Computed values

[r2SCAN on HSE06 geometries] monoclinic HfO2, defect pair of a La-for-Hf substitution and a Nb-for-Hf substitution, charge +2, spin 1, about C1 symmetry, nucleus: Nb with 7 O at 1.87 to 2.27 Å, part of the defect, 7.77 Å from the atom with the most spin (remark: transition-metal guests' couplings missed their lab check; in a test radical the isotropic part was over 25% off the all-electron value): isotropic ⁹³Nb hyperfine coupling a = -0.11 MHz, axial ⁹³Nb hyperfine coupling b (A∥ = a + 2b) = 0.09 MHz